DFT results

Q: What does DFT (r2SCAN) give for orthorhombic LaNiAuAl$_5$ (space group Imm2, no. 44)?
A: The mean Bader charge (La) is 1.48 e, the mean Bader charge (Ni) is -3.38 e, the mean Bader charge (Au) is -3.66 e and the mean Bader charge (Al) is 1.11 e.

Task: estimate the DFT (r2SCAN) result for orthorhombic SrLaAuO$_3$ (space group Cmcm, no. 63).
Answer: electrons per atom (filled shells, O 2p) 5.0 and band centre from the valence band top (filled shells, O 2p) -1.85 eV